formula	symmetry	case	theory	remark	result
Ba3Cu2O5	P222_1	-	r2SCAN meta-GGA	-	formation energy per atom -1.95 eV per atom
MnFe2(011) surface	Cmcm	-	r2SCAN meta-GGA	-	surface energy γ 2.20 J m-2
Li3Fe2IrAs3	Pmmn	double counting: fixed, bands: r2scan, kelvin: 600	r2SCAN+DMFT at 600 K with a fixed double counting, paramagnetic	-	Eg (DMFT, paramagnetic) 0.0 eV; largest dynamically screened local magnetic moment along a single axis in the paramagnetic phase (DMFT) 1.03 μ_B; largest single-axis instantaneous local moment from dynamical mean-field theory 2.05 μ_B
Cu3Si3B2	P-1	-	r2SCAN meta-GGA	-	formation energy per atom 0.02 eV per atom
Co3Cu5	P4/nmm	-	r2SCAN meta-GGA	-	formation energy per atom 0.02 eV per atom
Ti8Si	P-3m1	-	r2SCAN meta-GGA	-	net magnetic moment μ 0.00 μB/atom
VMnIn2	P4/mbm	-	r2SCAN meta-GGA	-	maximum magnetic moment on an individual atom 4.10 μ_B; saturation magnetization 0.00 T; magnitude of the spin polarization at the Fermi level 0.00 %; energetic preference for ferromagnetism over the lowest-lying alternative ordering -200 meV per magnetic atom
Cs3(TeO3)Cl	P3m1	-	r2SCANh	-	volume 34.0 Å^3/atom
SnNbO3F	Pna21	(110) surface	r2SCAN meta-GGA	-	surface energy γ 0.58 J m-2
CoF3	C2/m	-	HSE06 hybrid DFT	-	net magnetic moment μ 0.00 μB/atom
GeTe(10-17) surface	R3m	-	r2SCAN+rVV10	may be polar	surface energy γ 0.33 J m-2
Zr3Os3AlSi2	P-62m	-	r2SCAN meta-GGA	-	D_calc 10.58 g/cm³; E_compound − E_competing phases -4 meV/atom; cohesive energy 6.87 eV per atom; DOS at the Fermi level 0.29 per eV per atom